r2SCAN gives Pt₃Al in Fm3̄m a D_calc of 16.84 g/cm^3, a ⟨dNN⟩ of 2.697 angstrom, a length of lattice vector a of 6.228 angstrom and a mean bond length between the Pt site and its 8 nearest neighbours of 2.697 angstrom. In experiments on Pt3Al (phase not stated), the density is 17.453 g/cm³ (X-ray). r2SCAN predicts that V₂Ti₂CN in Pm has a λep of 0.428 and an electron mean free path (EMFP) at room temperature of 3.209 nm. r2SCAN gives Mg₂NiZn in Fm3̄m a ΔHf of -0.08 eV/atom. HSE06 gives Ta₂Ti₃N₅ in P6̄m2 a ΔHf of -1.45 eV/atom. HSEsol gives YTeCl in P4/nmm a calculated minimum direct energy gap of 1.182 eV. PET-MAD-S 1.6 (machine-learned potential) gives CuAuGa2S4 in I-4 an atomic volume of 19.9 Å^3/atom. SevenNet-0 (machine-learned potential) predicts that Ru₃Sb in P6₃/mmc has a lowest optical phonon frequency at Γ (imaginary shown as negative) of -91.09 cm⁻¹. r2SCAN gives Sc₂SbBi in P6₃/mmc (under biaxial strain of +1.5% in the (0001) plane) a lowest optical phonon frequency at Γ (imaginary shown as negative) of 56.78 cm⁻¹. PBEsol predicts that Sr₂SiGeN₄ in I4̄ has an εs of 14.9. HSE06 predicts that Ta₅Pd in Cmmm has an atomic volume of 17.4 Å^3/atom. HSE06 gives Cu2Ga2Se3Te in C2 (+1.2% shear strain between [100] and [010]) a calculated band gap of 1.31 eV. PBEsol gives RuGe2 in C2/m (+0.5% uniaxial strain along [100]) (remark: without LO-TO splitting) a maximum zone-center phonon frequency (no LO-TO splitting) of 330 cm⁻¹.